Simulation summary

crystal; theory; remark; result
the gas-phase ligand exchange RuOF4 + AlI3 → RuOF3I + AlFI2; r2SCAN-D4//ωB97X-D3(BJ); not checked against measurements; molar reaction enthalpy Δ_rH at T = 298 K -104.3 kJ mol⁻¹
abstraction SiH₃N(CH₃)₂(g) + NH₂(g) → SiH₃N(CH₂)(CH₃)(g) + NH₃(g); ωB97M-V//ωB97X-D3(BJ); -; "molar reaction enthalpy Δ_rH at T = 298 K -65.8 kJ mol⁻¹; ΔG_r at 1 bar and 100 °C -69.4 kJ mol⁻¹; ΔG_r at 1 bar and 200 °C -70.5 kJ mol⁻¹; ΔG_r at 1 bar and 300 °C -71.7 kJ mol⁻¹; ΔG_r at 1 bar and 400 °C -72.9 kJ mol⁻¹"